DFT results

Calculations on Cu5RuAl6 in Cmmm with PET-OMat-S (machine-learned potential) yield a G_Hill of 43.37 GPa, a polycrystalline Young's modulus (Hill) of 117.2 GPa, a Poisson's ratio νH in the Hill approximation of 0.351, a polycrystalline longitudinal elastic wave velocity vl of 5.594 km/s, a speed of sound (shear waves, polycrystal) of 2.679 km/s and a ΘD (elastic) of 378.6 K.